Calculations on an H atom (of a hydroxyl; nearest O at 0.987 and 1.79 Å; its O has Ga at 1.97 Å (which has 5 O), In at 2.14 Å (5 O)) at an O vacancy holding two H (charge +2; as one H on metal and a hydroxyl; the missing O was bonded to 3 In and 1 Zn; nearest metals In at 2.1 Å, In at 2.1 Å, In at 2.6 Å, Zn at 2.7 Å and Ga at 3.2 Å) in amorphous InGaZnO4 (cooled at 3 K/ps) with HSE06 on r²SCAN geometries (remark: such values missed their lab check, which had only other elements; a learned potential made the glass) yield a C_Q (e²qQ/h) of ²H of 0.228 MHz and an EFG asymmetry parameter η of 0.06.